When monoclinic Ca₅SrTe₆ (space group C2/m) is calculated with PBEsol, the transverse sound velocity v_t of the polycrystalline aggregate is 2.324 km s⁻¹ and the Debye characteristic temperature from elastic data is 241.8 K.
We ran MACE-MPA-0 (machine-learned potential) on orthorhombic ordered Cd₀.₂₅Zn₀.₇₅Te₀.₅Se₀.₅ (space group Pmm2) and found that its transverse sound velocity v_t of the polycrystalline aggregate is 1.927 km s⁻¹ and its Debye characteristic temperature from elastic data is 210.8 K.
When Rb2PdO2 (space group Immm) is calculated with LDA, the transverse sound velocity v_t of the polycrystalline aggregate is 2.269 km s⁻¹ and the Debye characteristic temperature from elastic data is 295.2 K.
We ran PBEsol on tetragonal Cu₄RuTi₃ (space group P4/mmm) and found that its transverse sound velocity v_t of the polycrystalline aggregate is 3.129 km s⁻¹ and its Debye characteristic temperature from elastic data is 440.9 K.
We ran PET-OMAD-S (machine-learned potential) on tetragonal ordered Ba₀.₅Sr₀.₅WO₄ (space group I-4) and found that its transverse sound velocity v_t of the polycrystalline aggregate is 2.051 km s⁻¹ and its Debye characteristic temperature from elastic data is 274.1 K.
We ran PBEsol on trigonal InZn₃LaBa (space group P3m1) and found that its transverse sound velocity v_t of the polycrystalline aggregate is 1.620 km s⁻¹ and its Debye characteristic temperature from elastic data is 182.6 K.
When monoclinic BiGa₂Cs₂AsO (space group Cm) is calculated with SevenNet-l3i5 (machine-learned potential), the transverse sound velocity v_t of the polycrystalline aggregate is 0.993 km s⁻¹ and the Debye characteristic temperature from elastic data is 104.4 K.
We ran GAM on tetragonal HgCd₂BeTe₄ (space group I-42m) and found that its transverse sound velocity v_t of the polycrystalline aggregate is 1.667 km s⁻¹ and its Debye characteristic temperature from elastic data is 170.2 K.
We ran r2SCAN on tetragonal ordered In₀.₄Ga₀.₂Al₀.₄N (space group I-4m2) and found that its transverse sound velocity v_t of the polycrystalline aggregate is 3.960 km s⁻¹ and its Debye characteristic temperature from elastic data is 566.0 K.
We ran SevenNet-l3i5 (machine-learned potential) on Sc3Se2S (space group Cmcm) and found that its transverse sound velocity v_t of the polycrystalline aggregate is 2.811 km s⁻¹ and its Debye characteristic temperature from elastic data is 345.6 K.
We ran rev-vdW-DF2 on monoclinic SnPb₅Te₆ (space group C2/m) and found that its transverse sound velocity v_t of the polycrystalline aggregate is 1.806 km s⁻¹ and its Debye characteristic temperature from elastic data is 181.5 K.
When monoclinic Mg₂Cd₄Se₅Te (space group Cm) is calculated with PBEsol, the transverse sound velocity v_t of the polycrystalline aggregate is 1.684 km s⁻¹ and the Debye characteristic temperature from elastic data is 184.9 K.
We ran PET-MAD-S 1.6 (machine-learned potential) on triclinic Sn₂InCu₃Au₃Pd₃ (space group P-1) and found that its transverse sound velocity v_t of the polycrystalline aggregate is 1.587 km s⁻¹ and its Debye characteristic temperature from elastic data is 210.6 K.
We ran PBEsol on IrPSe (space group Pmn21) and found that its transverse sound velocity v_t of the polycrystalline aggregate is 3.189 km s⁻¹ and its Debye characteristic temperature from elastic data is 412.1 K.
When tetragonal BiIn₂Ni₄Ti₄Sb (space group I-4) is calculated with PET-OMat-S (machine-learned potential), the transverse sound velocity v_t of the polycrystalline aggregate is 2.776 km s⁻¹ and the Debye characteristic temperature from elastic data is 352.5 K.
When monoclinic ordered LaZn₁.₅Hg₁.₅Si (space group C2) is calculated with SevenNet-0 (machine-learned potential), the transverse sound velocity v_t of the polycrystalline aggregate is 1.312 km s⁻¹ and the Debye characteristic temperature from elastic data is 158.0 K.
When monoclinic PdTlRbF₃Br (space group Pm) is calculated with SevenNet-l3i5 (machine-learned potential), the transverse sound velocity v_t of the polycrystalline aggregate is 1.064 km s⁻¹ and the Debye characteristic temperature from elastic data is 122.2 K.
We ran PBEsol on In2Al2PSb3 (space group P-4m2) and found that its transverse sound velocity v_t of the polycrystalline aggregate is 2.376 km s⁻¹ and its Debye characteristic temperature from elastic data is 255.1 K.
We ran PBEsol on orthorhombic ZnSiPSb (space group I2₁2₁2₁) and found that its transverse sound velocity v_t of the polycrystalline aggregate is 2.970 km s⁻¹ and its Debye characteristic temperature from elastic data is 347.8 K.
We ran PBEsol on orthorhombic ordered Ga₀.₅Al₀.₅P₀.₅Sb₀.₅ (space group Pmm2) and found that its transverse sound velocity v_t of the polycrystalline aggregate is 2.955 km s⁻¹ and its Debye characteristic temperature from elastic data is 337.8 K.
We ran SevenNet-l3i5 (machine-learned potential) on orthorhombic Ga₂Al₂YSr (space group Imm2) and found that its transverse sound velocity v_t of the polycrystalline aggregate is 2.162 km s⁻¹ and its Debye characteristic temperature from elastic data is 259.8 K.
When Ag8TeSe3 (space group P1) is calculated with PET-OMAD-S+D3(BJ) (machine-learned potential) (remark: doubtful: it relaxed to a cell whose proportions differ from the given one's by over 8%), the transverse sound velocity v_t of the polycrystalline aggregate is 1.361 km s⁻¹ and the Debye characteristic temperature from elastic data is 173.2 K.
When rhombohedral Pt₃Pd₂NiSb₆ (space group R-3) is calculated with MACE-MPA-0 (machine-learned potential), the transverse sound velocity v_t of the polycrystalline aggregate is 1.787 km s⁻¹ and the Debye characteristic temperature from elastic data is 218.1 K.
We ran PET-OMat-S (machine-learned potential) on triclinic InAgGeTeS₃ (space group P1) and found that its transverse sound velocity v_t of the polycrystalline aggregate is 1.716 km s⁻¹ and its Debye characteristic temperature from elastic data is 188.0 K.